Simulation summary

r²SCAN+rVV10 run on tetragonal Hg2KCl3 (P4/nmm, No. 129) finished: formation energy = -1.2 eV atom⁻¹
r2SCAN run on tetragonal Al9Mn8Si7 (P4mm, No. 99) finished: formation energy = -0.3 eV atom⁻¹